Simulation summary

We ran HSE06 + spin-orbit coupling on electrons in the conduction band of Ba2SrIn2As4 (space group C2/m, #12) and found that its highest power factor normalised by the relaxation time at 300 K is 9.6 ×10¹⁰ W/(m K² s), its highest power factor normalised by the relaxation time at 600 K is 25 ×10¹⁰ W/(m K² s) and its highest power factor normalised by the relaxation time at 900 K is 37 ×10¹⁰ W/(m K² s). When NdYb3S6 (space group P21/m, #11) (temp. 600 K) is calculated with r2SCAN+rVV10, the cubic anharmonicity of the forces at classical thermal amplitudes as a percentage of the harmonic term is 28, the 100 × τ_4ph⁻¹/τ_total⁻¹ for heat-carrying modes is 10 and the percent of lattice heat conduction due to interband phonon tunneling is 11. We ran r2SCAN+rVV10 on VSb3Se8 (space group R-3m, #166) (temp. 300 K) and found that its median velocity of phonons carrying heat along the best-conducting direction is 1.9 km/s and its median phonon scattering time for heat-carrying modes in the direction of best heat conduction is 21 ps. When electrons in the conduction band of RbCu3S2 (space group C2/m, #12) is calculated with HSE06 + spin-orbit coupling, the thermopower at 600 K for a doping level of 1e+18 cm⁻³ is -428 uV/K, the thermopower at 600 K for a doping level of 1e+19 cm⁻³ is -236 uV/K and the thermopower at 600 K for a doping level of 1e+20 cm⁻³ is -86 uV/K. We ran DFT-r2SCAN on BiMgO(AsO4) (space group P-1) (at 300 K) and found that its upper cut-off frequency enclosing 50% of the integrated spectral thermal conductivity κ(ω) for 100 nm grains is 54 cm-1 and its upper cut-off frequency enclosing 90% of the integrated spectral thermal conductivity κ(ω) for 100 nm grains is 237 cm-1. We ran DFT-r2SCAN on BaIn2O4 (space group P21/m, #11) and found that its root-mean-square displacement of barium atoms along a at 298 K is 0.095 angstrom, its b-axis RMS displacement of Ba at 298 K is 0.086 angstrom, its rms thermal displacement of Ba atoms parallel to c at 298 K is 0.079 angstrom, its root-mean-square displacement of indium atoms along a at 298 K is 0.063 angstrom, its b-axis RMS displacement of In at 298 K is 0.071 angstrom and its rms thermal displacement of In atoms parallel to c at 298 K is 0.072 angstrom. When Sr2Si2O5(OH)2·H2O (space group Fdd2, #43) is calculated with DFT-r2SCAN, the square root of the per-axis mean-square displacement (MSD) of Sr at 298 K is 0.088 angstrom, the square root of the per-axis mean-square displacement (MSD) of H at 298 K is 0.152 angstrom, the square root of the per-axis mean-square displacement (MSD) of Si at 298 K is 0.078 angstrom and the square root of the per-axis mean-square displacement (MSD) of O at 298 K is 0.104 angstrom. We ran r2SCAN + spin-orbit coupling on holes in LiMg(NH3)2(BH4)3 (space group P63/m, #176) and found that its highest power factor normalised by the relaxation time at 300 K is 8.8 ×10¹⁰ W/(m K² s), its highest power factor normalised by the relaxation time at 600 K is 13 ×10¹⁰ W/(m K² s) and its highest power factor normalised by the relaxation time at 900 K is 15 ×10¹⁰ W/(m K² s). When BiGaTe (space group Pm, #6) (temp. 300 K) is calculated with r2SCAN+rVV10, the phonon thermal conductivity along the a axis is 2.0 W m⁻¹ K⁻¹, the phonon thermal conductivity along b is 5.2 W m⁻¹ K⁻¹ and the κL along c is 0.90 W m⁻¹ K⁻¹. When BaGaF5 (space group P212121) (at 300 K) is calculated with DFT-r2SCAN, the phonon thermal conductivity along the a axis is 1.2 W m⁻¹ K⁻¹, the phonon thermal conductivity along b is 1.3 W m⁻¹ K⁻¹ and the κL along c is 1.3 W m⁻¹ K⁻¹. When Sc3NiC4 (space group Immm, #71) is calculated with DFT-r2SCAN, the square root of the per-axis mean-square displacement (MSD) of Sc at 298 K is 0.058 angstrom, the square root of the per-axis mean-square displacement (MSD) of Ni at 298 K is 0.057 angstrom and the square root of the per-axis mean-square displacement (MSD) of C at 298 K is 0.067 angstrom. We ran HSE06 + spin-orbit coupling on holes in OsGe2 (space group C2/m, #12) and found that its thermopower at 600 K for a doping level of 1e+18 cm⁻³ is 110 uV/K, its thermopower at 600 K for a doping level of 1e+19 cm⁻³ is 193 uV/K, its thermopower at 600 K for a doping level of 1e+20 cm⁻³ is 219 uV/K and its thermopower at 600 K for a doping level of 1e+21 cm⁻³ is 81 uV/K. When Sr4ZrN4 (space group P-1, #2) is calculated with DFT-r2SCAN, the Fröhlich α (electrons) is 1.25, the e⁻ polaron binding energy is 63 meV, the m*_pol (electron) is 0.50 mₑ and the mean longitudinal optical phonon energy is 50 meV. We ran r2SCAN + spin-orbit coupling on holes in Cu2SiTe2Se (space group Cmc21, #36) (remark: The undoped crystal's own electrons and holes change the coefficient by 10 μV/K or more up to 10¹⁹ per cm³ at 600 K and up to 10²⁰ at 900 K, and the second set's often at heavier doping and lower temperature too. Those values, of which some even have their sign reversed, hang on the gap, and on giving electrons and holes the same relaxation time. r2SCAN usually makes a gap too narrow. HSE06 gives these bands a gap of 0.94 eV) and found that its thermopower at 600 K for a doping level of 1e+18 cm⁻³ is 89 uV/K, its thermopower at 600 K for a doping level of 1e+19 cm⁻³ is 427 uV/K, its thermopower at 600 K for a doping level of 1e+20 cm⁻³ is 263 uV/K and its thermopower at 600 K for a doping level of 1e+21 cm⁻³ is 95 uV/K. We ran r2SCAN + spin-orbit coupling on holes in Mg3PN (space group P4/mbm, #127) and found that its thermopower at 900 K for a doping level of 1e+18 cm⁻³ is 656 uV/K, its thermopower at 900 K for a doping level of 1e+19 cm⁻³ is 458 uV/K, its thermopower at 900 K for a doping level of 1e+20 cm⁻³ is 268 uV/K and its thermopower at 900 K for a doping level of 1e+21 cm⁻³ is 130 uV/K. When Cu2InO4 (space group I41/a, #88) is calculated with DFT-r2SCAN, the F_vib(50 K) is 65 meV atom⁻¹, the F_vib(100 K) is 64 meV atom⁻¹, the F_vib(200 K) is 55 meV atom⁻¹, the F_vib(298 K) is 39 meV atom⁻¹, the F_vib(600 K) is -46 meV atom⁻¹ and the F_vib(1000 K) is -215 meV atom⁻¹. We ran DFT-r2SCAN on CaHfGe2O7 (space group C2, #5) (remark: signs depend on the cell's orientation) and found that its electro-optic coefficient r43 is -5.34 pm/V, its electro-optic coefficient r41 is 4.10 pm/V, its electro-optic coefficient r32 is -1.54 pm/V, its electro-optic coefficient r61 is 1.17 pm/V, its electro-optic coefficient r52 is 0.88 pm/V and its electro-optic coefficient r22 is -0.62 pm/V. We ran DFT-r2SCAN on zinc-blende GaN (space group F-43m) (at 300 K) and found that its cubic anharmonicity of the forces at classical thermal amplitudes as a percentage of the harmonic term is 15, its 100 × τ_4ph⁻¹/τ_total⁻¹ for heat-carrying modes is 6 and its percent of lattice heat conduction due to interband phonon tunneling is 1. We ran r2SCAN+U on MnFeSbO6 (space group P42nm) (at 600 K) and found that its median free path ℓ of the phonons that carry heat is 34 nm, its median vg of heat-carrying phonons is 4.1 km/s and its median heat-carrier lifetime is 7.2 ps. We ran DFT-r2SCAN on GaAl3Sb4 (space group P-43m, #215) and found that its hole Fröhlich polaron binding energy is 4 meV and its large-polaron binding energy for electrons is 2 meV. We ran DFT-r2SCAN on Rb10SrSn12 (space group I-43m) and found that its Rb-projected ⟨ωph⟩ is 60 cm-1, its Sr-projected ⟨ωph⟩ is 118 cm-1 and its Sn-projected ⟨ωph⟩ is 91 cm-1. When holes in BiMgO3 (space group Pnma, #62) is calculated with HSE06 + spin-orbit coupling, the highest power factor normalised by the relaxation time at 300 K is 17 ×10¹⁰ W/(m K² s), the highest power factor normalised by the relaxation time at 600 K is 13 ×10¹⁰ W/(m K² s) and the highest power factor normalised by the relaxation time at 900 K is 6.2 ×10¹⁰ W/(m K² s). When NdPt4In (space group F-43m, #216) is calculated with DFT-r2SCAN, the dν/dP of the highest-wavenumber mode is 3.3 cm-1/GPa, the Gruneisen parameter of the highest phonon mode is 2.46, the γ_min for phonon modes with ω ≥ 50 cm-1 is 2.3 and the B0 is 171 GPa. When DyMoO4Cl (space group C2/m, #12) is calculated with DFT-r2SCAN, the highest polar LO phonon frequency is 1003 cm-1.